compound  space group  functional  remark  formation energy from the elements [eV/atom]
CaSc4Ga5  P4/mmm  r2SCAN+D3(BJ)-ATM+SOC  -  -0.6
Ba2Cu2S3O  Fmmm  DFT (PBEsol)  -  -1.2
VH4O2I2  C2/m  r2SCAN meta-GGA  -  -1.0
La2AgGa10  C2/m  DFT (PBEsol)  doubtful: it relaxed to a cell whose proportions differ from the given one's by over 8%  -0.4
Y5AsSb4  I4/mmm  r2SCAN+SOC  doubtful: it includes the strain energy of another functional's geometry  -1.5
BaMgCu  P-62m  mBEEF  doubtful: it includes the strain energy of another functional's geometry  0.0
SrZn3  C2/m  HSE06 hybrid DFT  doubtful: it includes the strain energy of another functional's geometry  -0.2
BaAu3Ge  I4mm  HSE06 hybrid DFT  doubtful: it includes the strain energy of another functional's geometry  -0.5
PtPdZn4  C2/m  optB86b-vdW  doubtful: it includes the strain energy of another functional's geometry  -0.4
CsPrCdTe3  Cmcm  DFT (PBEsol)  -  -1.1
Sb4O2S2TeSe  Cm  MS-B86bl  doubtful: it includes the strain energy of another functional's geometry  -0.5
Li2AlPt3Pd6  C2/m  PET-OMAD-S (machine-learned potential)  -  -0.4